{"formula": "HfSi3O8", "sg": "C2", "case": "under uniaxial strain of +0.8% in the [001] direction", "xc": "GGA-PBE", "longest Hf–neighbour distance in the first coordination sphere [Å]": 1.943, "mean transverse strain ε_trans [%]": -0.053}
{"formula": "HfZrO4", "sg": "Pc", "case": "+2.25% uniaxial strain along [001]", "xc": "GGA-PBEsol", "longest Hf–neighbour distance in the first coordination sphere [Å]": 2.251, "mean transverse strain ε_trans [%]": -0.523}
{"formula": "HfNb3O8", "sg": "Pmmm", "case": "ε_biax = -0.8% in the (001) plane", "xc": "r²SCAN", "longest Hf–neighbour distance in the first coordination sphere [Å]": 2.066, "strain perpendicular to the (001) plane [%]": 0.397}
{"formula": "Sn2HfGeN4", "sg": "Cm", "case": "under uniaxial strain of +1.5% in the [100] direction", "xc": "GGA-PBE", "longest Hf–neighbour distance in the first coordination sphere [Å]": 2.094, "mean transverse strain ε_trans [%]": -0.323}
{"formula": "polar orthorhombic hafnium dioxide", "sg": "Pca21", "case": "ε_biax = +2% in the (001) plane", "xc": "GGA-PBE", "longest Hf–neighbour distance in the first coordination sphere [Å]": 2.373, "strain perpendicular to the (001) plane [%]": -0.967}
{"formula": "HfWO4", "sg": "P21/c", "case": "+1% uniaxial strain along [010]", "xc": "DFT-LDA", "longest Hf–neighbour distance in the first coordination sphere [Å]": 2.126, "mean transverse strain ε_trans [%]": -0.437}
{"formula": "Li6Hf2O7", "sg": "C2/c", "case": "-2.4% uniaxial strain along [100]", "xc": "GGA-PBE", "longest Hf–neighbour distance in the first coordination sphere [Å]": 2.166, "mean transverse strain ε_trans [%]": 0.577}
{"formula": "ordered Hf0.5Ti0.5Si", "sg": "P21/m", "case": "ε_biax = -1.2% in the (001) plane", "xc": "r²SCAN", "longest Hf–neighbour distance in the first coordination sphere [Å]": 2.822, "strain perpendicular to the (001) plane [%]": 1.038}
{"formula": "Hf3C2N", "sg": "C2/m", "case": "ε_biax = +0.75% in the (010) plane", "xc": "r²SCAN", "longest Hf–neighbour distance in the first coordination sphere [Å]": 2.330, "strain perpendicular to the (010) plane [%]": -0.339}
{"formula": "HfNbN2", "sg": "C2/m", "case": "under uniaxial strain of +1.2% in the [100] direction", "xc": "GGA-PBE", "longest Hf–neighbour distance in the first coordination sphere [Å]": 2.276, "mean transverse strain ε_trans [%]": -0.320}
{"formula": "ordered Hf0.25Zr0.75O2", "sg": "Pmm2", "xc": "r²SCAN", "longest Hf–neighbour distance in the first coordination sphere [Å]": 2.058}
{"formula": "HfZr2NbO8", "sg": "Pmm2", "case": "under uniaxial strain of +1.5% in the [100] direction", "xc": "GGA-PBEsol", "longest Hf–neighbour distance in the first coordination sphere [Å]": 2.074, "mean transverse strain ε_trans [%]": -0.473}